Calculated properties

Sn2GeSi in Pmm2, As substituting for Sn (next to 2 Ge and 2 Sn), 6.25% As by DFT (r2SCAN) (remark: doubtful) → density of electronic states g(E) within roughly 0.4 eV on either side of the Fermi level 0.135 states/eV per atom
(110) Ge₂N₂O surface in Cmc2₁, #36, 9.8 Å thick film by DFT (PBEsol) → ionisation energy 6.6 eV
TiGaCl6 in R3, sheet, 2 layers by rVV10 → cleavage energy 0.3 J/m2
(112̄0) CoAg surface in P6̄m2, #187, 6.7 Å thick film by DFT (PBEsol) → work function φ 4.4 eV
(010) VW₂CN₂ surface in Amm2, #38, 5.7 Å thick film by r2SCAN+rVV10 → work function φ 4.6 eV
ordered Ba₀.₇₅Sr₀.₂₅Si₂ in R32, #155, point defect Baᵢ⁰, 24-atom host supercell, chemical potentials taken from the elemental phases by PBE+D3(BJ) (remark: doubtful: it includes the strain energy of another functional's geometry) → E_f 3.7 eV
orthorhombic MgGeN2 in Pna21, (100) surface, 8.3 Å film by DFT (PBE) → surface formation energy 1.6 J/m2
ordered Hf₀.₅Zr₀.₅N in P6̄m2, #187, point defect Na_Hf, 11.1% Na doping by DFT (PBE) → a-axis lattice constant 3.175 Å, cell length c 5.473 Å, ⟨dNN⟩ (dopant site, 6-fold coordination) 2.377 Å, ΔV/V (per-atom volumes) 0.289 %
InGaSeTe in P3m1, #156 by PBE+D3(BJ) → formation energy -0.4 eV atom⁻¹
ordered AlAs₀.₅Sb₀.₅ in R3m, #160, point defect Sb_Al⁰ (next to 3 As and 1 Sb), supercell of 28 atoms by HSE06@PBE → calculated largest eigenvalue gap in the neighborhood of the Fermi level 1.015 eV, calculated gap between the highest occupied and lowest unoccupied levels 1.015 eV
ordered Sn₀.₅Si₄.₅C in Cm, #8 by PET-OMAD-S (machine-learned potential) → Debye temperature from elastic constants 358.3 K
MnFe2Ni3 in Pmmm, (110) surface, 6.1 Å film by DFT (r2SCAN) (remark: doubtful: it includes the strain energy of another functional's geometry) → surface formation energy 2.0 J/m2
L10 PtFe in P4/mmm, neutral H interstitial, 32-atom cell by DFT (PBEsol) (remark: not the ground state) → density of electronic states g(E) within roughly 0.4 eV on either side of the Fermi level 1.057 states/eV per atom, total magnetic moment per cell 0.000 μ_B, highest spin moment of any atom 2.807 μ_B
Ge₂CSi₃N₈ in Pm, #6 by DFT-LDA → harmonic mean of the directional hole effective masses 1.094 m_0
(100) MoGeSi surface in Pnma, #62, 6.2 Å thick film by DFT (PBE) → work function φ 4.9 eV
CaAu₂Cd, (110) slab, ~7 Å thick, outermost Ca replaced by Mg by optB86b-vdW (remark: doubtful) → density of electronic states g(E) within roughly 0.2 eV on either side of the Fermi level 0.350 states/eV per atom